Calculated properties

1. (010) As<sub>2</sub>CoRh surface (P2<sub>1</sub>/m, No. 11), 5.3-Å-thick slab: r2SCAN+rVV10 (remark: doubtful) density of states within about 0.2 eV of the Fermi level 0.638 states/eV per atom
2. Ti2Ge (P4/nmm), neutral H interstitial, 24-atom cell: DFT-r2SCAN largest shift of a host atom 0.058 Å
3. (10-10) D019 Fe<sub>3</sub>Ge surface, 4.4-Å-thick slab: MACE-MPA-0 (machine-learned potential) surface energy 1.41 J/m2
4. MoV<sub>5</sub> (P-3m1, No. 164), neutral Mo vacancy (Vac<sub>Mo</sub>), 36-atom supercell: DFT-PBEsol density of states within about 0.4 eV of the Fermi level 1.427 states/eV per atom